DFT results

[r²SCAN] HfZrO4 in I41md, (103) surface, ending in 2 O over HfZr (out of Hf3Zr), 2 O, 2 O and 2 O, from the bulk band edges: ionization potential = 8.28 eV
[r2SCAN with HSE06 band edges] ordered Mg₀.₄Zn₀.₆Se₀.₂S₀.₈ in I4̄m2, selenium monovacancy (remark: further charges may be stable): zero-phonon line for electron capture in charge state +2 = 1.77 eV, lattice reorganization energy λ (e⁻ capture, initial q = +2) = 1.20 eV, average phonon energy for electron capture in charge state +2 = 17 meV, lower bound on the Huang–Rhys factor S for electron capture in charge state +2 = 68.7, classical barrier for nonradiative electron capture in the +2 charge state = 0.07 eV